1. a Si dangling bond (backed by three O) with added SH near the interface of SiO2 on Si(001), 3.1 Å into the amorphous SiO2 from interface 1: DFT-r2SCAN (remark: one site in one model; this method missed its lab check) length of the S-H bond, charge 0 1.348 Å, harmonic S-H stretch wavenumber, charge state 0 2655 1/cm, anharmonic sulfur-hydrogen stretching wavenumber, charge 0 2565 1/cm, harmonic S-D stretching-mode wavenumber in the 0 charge state 1907 1/cm, anharmonic stretch wavenumber of the S-D bond, charge 0 1860 1/cm
2. a Si dangling bond (backed by two N and one O) with added SH near the interface of Si4O5N2 on Si(001), 1.9 Å into the amorphous Si4O5N2 from interface 1: DFT-r2SCAN (remark: one site in one model; this method missed its lab check) length of the S-H bond, charge 0 1.347 Å, harmonic S-H stretch wavenumber, charge state 0 2648 1/cm, anharmonic sulfur-hydrogen stretching wavenumber, charge 0 2550 1/cm, harmonic S-D stretching-mode wavenumber in the 0 charge state 1901 1/cm, anharmonic stretch wavenumber of the S-D bond, charge 0 1851 1/cm